- Ir1 Ti4 (space group I4/m, No. 87): SG4 mean atomic volume 16 A^3/atom
- As1 Mn1 Te2 (space group R-3m, No. 166), (4+4) SL: PBEsol mean atomic volume 23 A^3/atom